1. hexagonal La₂O₃ (P3̄m1), substitutional zirconium impurity at the lanthanum site next to an oxygen vacancy, charge 0, spin 1/2, on the O site with 4 La at a mean 2.39 Å, about Cs symmetry, nucleus: La with 7 O at 2.37 to 2.77 Å, 5.04 Å from the atom with the most spin: r2SCAN on HSE06 geometries (remark: hardly checked against measurements for such a metal; this charge is never the stable one; the orbital term is left out, and may be large; the isotropic part lacks core polarization) ¹³⁹La Fermi contact hyperfine coupling -7.42 MHz, anisotropic ¹³⁹La hyperfine coupling constant b (A∥ = a + 2b) 2.06 MHz